tetragonal rubidium potassium niobium oxide RbKNb<sub>2</sub>O<sub>6</sub>(111) (P4mm, #99) by r2SCAN (remark: may be polar) -> surface energy 1.2 J/m2
CuAsF6 (C2/m), (100) surface by r2SCAN -> surface energy 0.1 J/m2